Calculated properties

Formula; Symmetry; Case; observed; Method; Calculated band gap [eV]
ordered In0.5Ga0.5P; P3m1, #156; 2/2 superlattice; In0.5Ga0.5P (alloy, F-43m): band gap 1.98 eV; DFT-HSE06; 1.6